Simulation summary

## amorphous InGaZnO4 with a low mass density of 4.75 g cm⁻³, O atom (bonded to 2 In and 1 Ga; to 2 In and 1 Zn without the defect; 2.35 Å from the defect) at an O vacancy holding one H (charge +1; as H on metal; the missing O was bonded to 2 In and 1 Ga; nearest metals Ga at 1.9 Å, In at 2.4 Å, In at 2.9 Å, Zn at 3.3 Å and Zn at 4.0 Å)
r2SCAN results
remark: not checked against measurements; a learned potential made the glass; without the cell's charged background, about 0.2 eV higher per unit of positive charge; with the core hole its sign may differ
initial-state O 1s binding-energy shift (relative to its element's mean in the defect-free film): 0.24 eV
initial-state O 1s binding-energy shift (relative to the same atom without the defect): 0.21 eV